Computed values

We ran r²SCAN, harmonic on PtSnO4 in I41md and found that its r2SCAN wavenumber of the lowest Γ-point optical phonon (negative when imaginary) is 49 cm-1, its highest Γ-point phonon frequency without LO-TO splitting (r2SCAN) is 787 cm-1, its lowest phonon frequency at cell-doubling wave vectors from r2SCAN (negative values denote imaginary modes) is 79 cm-1, its r2SCAN imaginary soft-mode frequency (most negative value, 0 if none) is 0 cm-1, its upper limit of the r2SCAN phonon spectrum is 788 cm-1 and its average phonon frequency ⟨ω⟩ calculated with r2SCAN is 399 cm-1.